First-principles data

Within rev-vdW-DF2, the surface dissociation step AlH(CH3)2Cl* + * → AlH(CH3)2* + Cl* on Al/Ru-terminated RuAl(110) (remark: this method puts whole depositions too far uphill) is found to have a reaction energy (each species adsorbed separately) of -0.52 eV.
Within RPBE//rev-vdW-DF2, the reaction Al(CH3CH(CH2)CH3)(MeCp)* → Al(MeCp)* + CH3CH(CH2)CH3* on Al-terminated D023-ZrAl3(110) (remark: this method puts whole depositions too far uphill) is found to have a reaction energy (each species adsorbed separately) of -0.41 eV.
Within rev-vdW-DF2, the reaction SiBrCl* → SiBr* + Cl* on Si-terminated Mo5Si3(110) (remark: not checked against measurements) is found to have a reaction energy (each species adsorbed separately) of -0.35 eV.
Within optB88-vdW//rev-vdW-DF2, the surface dissociation step CH3C(CH3)CH3* + * → CH3C(CH2)CH3* + H* on Hf/N-terminated HfN(100) (remark: not checked against measurements) is found to have a reaction energy (each species adsorbed separately) of 0.18 eV.
Within rev-vdW-DF2, the reaction Al(acac)I2* → AlI2* + acac* on Al-terminated NiAl(100) (acac: acetylacetonate) (remark: this method puts whole depositions too far uphill; an adsorbate has partly split) is found to have a reaction energy (each species adsorbed separately) of 0.12 eV.
Within r2SCAN+rVV10//rev-vdW-DF2, the reaction Cu(hfac)(vtms)* → Cu(vtms)* + hfac* on Al/Cu-terminated θ-CuAl2(101) (hfac: hexafluoroacetylacetonate, vtms: vinyltrimethylsilane, SiC5H12) (remark: this method puts whole depositions too far uphill; the surface itself rearranges) is found to have a reaction energy (each species adsorbed separately) of -1.11 eV.
The etch step H(g) → H (on the site's neighbour Ge), with the surface's Ge-Ge parted (the first reaction of H• near the Ge-Ge back bond of (*Ge)3GeF) on Ge(111) with a single fluorine atom chemisorbed on each first-layer germanium atom (simulation cell of 1.25 nm²) was studied in HSE06-D3(BJ)//r2SCAN+rVV10 (remark: not checked against measurements; a state is metallic, and so sensitive to the k-mesh; a structure isn't fully relaxed; its electronic state is in doubt), where its reaction energy (from the separated reactants to the product) equals -0.62 eV.
Within RPBE//rev-vdW-DF2, Si3H8* → SiH3SiH2* + SiH3* over CoSi(100) terminated by Co and Si, PF3 precoverage 4.3 nm⁻² (in-plane cell area 1.17 nm²) (remark: not checked against measurements) is found to have a reaction energy (each species adsorbed separately) of 0.18 eV.
Within RPBE//rev-vdW-DF2, the N2H4* → 2 NH2* reaction on the (111) facet of Ir carrying 1.2 EtCp ligands per nm² (in-plane cell area 1.61 nm²) (remark: not checked against measurements) is found to have a reaction energy (each species adsorbed separately) of -0.85 eV.
Within optB88-vdW//rev-vdW-DF2, CH3CH2OH* → CH3CH2O* + H* on Ru(0001) precovered with 1.3 dmpd nm⁻² (1.59 nm² cell, dmpd: 2,4-dimethylpentadienyl) (remark: not checked against measurements) is found to have a reaction energy (each species adsorbed separately) of -0.63 eV.
CH3CHCH2* → CH2CHCH2* + H* on the Ni-terminated δ-Ni2Si(100) surface (b < a < c setting) with 13.4 Si/nm² preadsorbed (in-plane cell area 1.05 nm²) was studied in RPBE//rev-vdW-DF2 (remark: not checked against measurements; the surface itself rearranges), where its reaction energy (each species adsorbed separately) equals 0.04 eV.
Within r2SCAN+rVV10//rev-vdW-DF2, the reaction HCHO* → CH2* + O* on Al-terminated Ni2Al3(10-11) (remark: not checked against measurements) is found to have a reaction energy (each species adsorbed separately) of -1.80 eV.